Calculated properties

r2SCAN+rVV10 gives a NaCl(100) (Fm-3m)/Sb<sub>2</sub>S<sub>3</sub>(100) (Pnma) junction a work of separation W<sub>sep</sub> of 0.222 J m-2, a shortest nearest-neighbour distance across the interface of 2.88 Å and a dipole potential step across the interface of -0.124 eV.
r2SCAN+rVV10 predicts that a KCl(100) (Fm-3m)/KLaO<sub>2</sub>(0001) (R-3m) junction has a work of separation W<sub>sep</sub> of 0.263 J m-2, a shortest nearest-neighbour distance across the interface of 2.66 Å and a dipole potential step across the interface of 1.52 eV.
r2SCAN+rVV10 predicts that a LaYO<sub>3</sub>(001) (Pnma)/GeO<sub>2</sub>(110) (P4<sub>2</sub>/mnm) junction, lattice match 2 has a work of separation W<sub>sep</sub> of 2.71 J m-2, a shortest nearest-neighbour distance across the interface of 1.84 Å and a dipole potential step across the interface of -3.70 eV.
r2SCAN+rVV10 gives a Cu<sub>2</sub>GeTe<sub>3</sub>(010) (Imm2)/AlSb(110) (F-43m) junction (remark: this method failed a lab check: work of separation) a work of separation W<sub>sep</sub> of 1.07 J m-2.